DFT results

Crystal & Symmetry & Case & Method & Remark & Phononic thermal conductivity k_ph at 200 K [W/m·K] & Phononic thermal conductivity k_ph at 400 K [W/m·K] & Phononic thermal conductivity k_ph at 600 K [W/m·K] \\
\hline
3C-SiC & F-43m & interstitial Cu, charge +1, no free-carrier scattering, 1e20 defects/cm³ & r2SCAN + T-matrix and Boltzmann transport & this method missed its lab check on dopants that give free carriers; the defect's scattering is probably a little low; may not be converged in the phonon mesh & 311 & 179 & 128 \\